cadmium(II) sulfide (CdS) (P6_3mc, no. 186), wurtzite, uniaxial tension along [0001], all other stress components relaxed; r2SCAN; small-strain Young's modulus: 64 GPa